Calculated properties

r2SCAN+rVV10 gives CsBiO3 (space group P63/mmc) a volume of 21.1 A^3/atom.

r2SCAN+rVV10 predicts that PbInSeI (space group No. 59) has a volume of 32.0 A^3/atom.

DFT (r2SCAN) predicts that Na3Pt2 (space group R-3c) (remark: the magnetic order is undecided) has a net magnetic moment μ of 0.00 μB/atom.

r2SCAN's bands fitted to HSE06's (with spin-orbit coupling) predicts that GaSe3 (space group No. 2) (temperature: 900, bands: hse06, carriers: holes, doping: 19) has an electronic band gap used (HSE06 hybrid functional, spin-orbit effects included) of 2.35 eV.

phonons at Γ and the response to a field (r2SCAN) gives NaMo2O4 (space group No. 2) (temperature: 900, bands: hse06, carriers: electrons, doping: 19) an effective polar-optical-phonon (POP) energy of 40 meV.

DFT (r2SCAN) gives ScInMoO6 (space group No. 60) a formation enthalpy of -2.50 eV/atom.

Boltzmann equation in r2SCAN predicts that MgBeMn2Ga4Mo3O16 (space group No. 186) has a fraction of the phonon thermal conductivity carried by interband tunneling at 300 K (r2SCAN BTE) of 6.60 % and a mean relative phonon linewidth at 300 K (BTE, r2SCAN) of 1.57 %.

hybrid DFT (HSE06) gives MgGa(BO3)(CO3) (space group No. 146) a calculated lowest direct bandgap of 6.15 eV.